Calculated properties

At the DFT-r2SCAN level, YNbO4 (yttrium niobate) [P21/c] (under biaxial strain of +2.4% in the (001) plane, other dimensions fixed) shows a mean nearest-neighbour distance of 2.029 Å, a shortest bond length from Y to its first coordination sphere of 2.253 Å and a longest Y bond length in the first coordination shell of 2.388 Å. According to DFT-PBE, SnHfPb2O6 [Fm-3m] (fixed Pb2TiSnO6 cell) has a mean nearest-neighbour distance of 2.185 Å and a mean bond length between the Hf site and its 6 nearest neighbours of 2.028 Å.